First-principles data

Q: What does r²SCAN give for UMo2B6 in Immm, No. 71 (spin-unpolarized)?
A: The mass per unit volume is 9.03 g cm⁻³, the cohesive energy is 6.45 eV per atom and the total density of states (TDOS) at EF is 0.60 per eV per atom.

Q: What does r2SCAN+D4 give for N2S3Br in P-1, No. 2?
A: The mass per unit volume is 2.73 g cm⁻³ and the signed distance to the hull of all other phases (positive above) is 383 meV/atom.

When FeV2O4 (spinel, Fd-3m) is measured, the density is 4.89 g/cm³ (X-ray density).
Task: estimate the r²SCAN result for FeV2O4 in I41/amd.
Answer: mass per unit volume 5.01 g cm⁻³, signed distance to the hull of all other phases (positive above) 0 meV/atom and total density of states (TDOS) at EF 0.48 per eV per atom

Q: What does r²SCAN give for YCuTe2 in P2/m, No. 10?
A: The mass per unit volume is 6.03 g cm⁻³, the signed distance to the hull of all other phases (positive above) is 25 meV/atom and the cohesive energy is 4.20 eV per atom.

Task: estimate the r2SCAN+U result for Li2NiMnO4 in P2.
Answer: mass per unit volume 4.69 g cm⁻³ and signed distance to the hull of all other phases (positive above) 26 meV/atom

Experiment gives MoF3 (R-3c) a density of 4.64 g/cm³.
Q: What does PBE give for MoF3 in Pm-3m, No. 221?
A: The mass per unit volume is 3.69 g cm⁻³ and the cohesive energy is 4.67 eV per atom.

Q: What does PBE give for SrAl2O4 in P6322?
A: The mass per unit volume is 3.39 g cm⁻³, the signed distance to the hull of all other phases (positive above) is 46 meV/atom and the cohesive energy is 5.99 eV per atom.

Q: What does PBE give for NaCuZnTe2 in P3m1?
A: The mass per unit volume is 5.08 g cm⁻³ and the cohesive energy is 2.56 eV per atom.

Task: estimate the r²SCAN result for KCuF5 in P21, No. 4.
Answer: mass per unit volume 3.45 g cm⁻³, signed distance to the hull of all other phases (positive above) 18 meV/atom and cohesive energy 3.19 eV per atom

Q: What does r²SCAN give for 2H-AuAlO2 in P63/mmc?
A: The mass per unit volume is 9.52 g cm⁻³ and the signed distance to the hull of all other phases (positive above) is 9 meV/atom.

Task: estimate the r²SCAN result for LiV2H4 in C2/m, No. 12.
Answer: mass per unit volume 3.40 g cm⁻³, signed distance to the hull of all other phases (positive above) 76 meV/atom, cohesive energy 3.14 eV per atom and total density of states (TDOS) at EF 0.17 per eV per atom

Task: estimate the r2SCAN+rVV10 result for Tl2PbCdTe4 in I-42m.
Answer: mass per unit volume 7.86 g cm⁻³, signed distance to the hull of all other phases (positive above) 74 meV/atom, cohesive energy 2.71 eV per atom and total density of states (TDOS) at EF 0.07 per eV per atom